First-principles data

## η-Fe5Si3
HSEsol results
density of states within about 0.4 eV of the Fermi level: 0.272 states/eV per atom
spin polarisation near the Fermi level: -28.01 %
largest spin moment on one atom: 2.577 μB
measured: ordered moment = 1.05 μB (Mn5Si3 type, for Fe, one of two inequivalent Fe sites)

## Cu3Si in Pm-3m, (111) surface, 6.2 Å film
HSE03 results
remark: doubtful
work function: 4.81 eV

## FePd3 in I4/mmm
PBEsol results
net magnetic moment: 1.00 μB per atom
measured: FePd3 (Cu3Au type, Pm-3m): saturation moment per atom = 1.06 μB (300 K)

## TlCu2BiCl6 in R-3, Sb substituting for Bi, 1 in 4
HSE06 results
calculated widest gap near the Fermi level: 3.211 eV
calculated gap between filled and empty levels: 3.211 eV

## Zn3S2Se in P-4m2, Bi substituting for Se, 1 in 8
r2SCAN+D3(BJ) results
remark: doubtful
net spin moment of the cell: 0.333 μB
largest spin moment on one atom: 0.083 μB

## WPd3Cu2 in P4/mmm, (110) surface, 3.9 Å film
r2SCAN results
work function: 4.81 eV

## MgCd2Hg2S5 in Imm2, neutral S interstitial, 30-atom cell
r2SCAN results
largest shift of a host atom: 0.867 Å

## AgCa4CuN2 in Amm2, no. 38
MACE-MPA-0 (machine-learned potential) results
volume: 20.2 Å³ per atom

## N2TeZr2 in P-3m1, no. 164
r2SCAN results
lattice constant a: 3.697 Å
lattice constant c: 7.092 Å
density: 6.688 g/cm³
mean distance to the nearest neighbour: 2.353 Å
mean distance from Te to its 18 nearest neighbours: 3.408 Å

## Hf3Zr5Au8In4 in Amm2
HSE06 results
density of states within about 0.4 eV of the Fermi level: 0.434 states/eV per atom
energy of mixing from Hf2Au2In and Zr2Au2In in the P42/mnm structure: -0.135 meV/atom

## FePt2 in I4/mmm, no. 139, (001)-oriented surface, thickness t = 11.3 Å
LDA results
work function: 5.30 eV

## Pd2Pt9Ti in P4/mmm, no. 123, substitutional In on the Pd site, on 1 of 4 sublattice sites
TM results
density of states within about 0.4 eV of the Fermi level: 1.000 states/eV per atom

## BiNbO4 in I4_1/a, no. 88, neutral Nb-on-Bi antisite, calculated in a cell of 24 atoms
HSE06 results
calculated widest gap near the Fermi level: 1.906 eV
calculated gap between filled and empty levels: 1.336 eV
net spin moment of the cell: 2 μB
largest spin moment on one atom: 1.496 μB
measured: undoped BiNbO4 (phase not stated): band gap = 3.5 eV

## Mo3Ti in Fm-3m, no. 225, substitutional Sc on the Ti site, on 1 of 8 sublattice sites
r2SCAN+SOC results
substitution energy: 1.12 eV

## ordered PtGe0.5Sn0.5 in Pmmn, no. 59, neutral Pt vacancy defect, calculated in a cell of 32 atoms
optB86b-vdW results
density of states within about 0.4 eV of the Fermi level: 0.403 states/eV per atom

## Cu2V in I4/mmm, no. 139, (100)-oriented surface, thickness t = 8.8 Å
r2SCAN+D3(BJ)-ATM results
surface energy: 2.44 J/m²

## AgIrSc2 in Fm-3m, no. 225, (110)-oriented surface, thickness t = 4.6 Å
PBEsol results
surface energy: 1.32 J/m²

## C2MgZr3 in P6_3/mmc, no. 194
LDA results
density of states within about 0.4 eV of the Fermi level: 0.584 states/eV per atom

## CsF6LiZr in P312, no. 149, (11-20)-oriented surface, thickness t = 8.2 Å
HSE06 results
surface energy: 0.51 J/m²

## Ge2SeSnTe2 in Cm, no. 8, (010)-oriented surface, thickness t = 4.2 Å
optB86b-vdW results
ionization potential: 4.68 eV

## ordered Hf0.5Ti0.5Al1.875Ga0.125 in Imm2, no. 44, near configuration
HSE06 results
remark: doubtful: it includes the strain energy of another functional's geometry
interaction energy of the pair (negative for attraction): 0.033 eV

## Au2Ag in Pnma, neutral Ag-on-Au antisite (site 2 of 2), 24-atom cell, Au-rich
PET-OMat-S (machine-learned potential) results
formation energy: 0.15 eV

## NiNbO4 in I41md, (100) surface, 9.8 Å film
HSE06 results
net magnetic moment: 0.17 μB per atom

## In5NAs3Sb in R3m, Te substituting for Sb, 1 in 4
PBEsol results
substitution energy: -0.44 eV

## EuGe2-type BaSi2
PBEsol results
density of states within about 0.4 eV of the Fermi level: 0.368 states/eV per atom

## Co5Cu2 in C2/m, no. 12
HSE06 results
remark: doubtful
volume: 12.0 Å³ per atom

## Ag2In, (101)-oriented slab, t_film ≈ 8 Å, surface ∥ parent {610}_cubic, outermost In → Bi
HISS results
density of states within about 0.2 eV of the Fermi level: 0.300 states/eV per atom

## Zr3TiO8 in P-43m, Nb substituting for Ti, 1 in 4
r2SCAN+D3(BJ) results
net spin moment of the cell: 1 μB

## HfSe3Te3Zr2 in P3m1, no. 156
HSE12 results
density of states within about 0.4 eV of the Fermi level: 0.103 states/eV per atom

## BeCd3Mg2Te6 in P3m1, no. 156
LDA results
calculated widest gap near the Fermi level: 0.913 eV
calculated gap between filled and empty levels: 0.913 eV

## Pt2NiAg in P4/mmm
r2SCAN-L results
net magnetic moment: 0.35 μB per atom

## MoRhZr2 in Fm-3m, no. 225
r2SCAN results
remark: doubtful
density of states within about 0.4 eV of the Fermi level: 0.815 states/eV per atom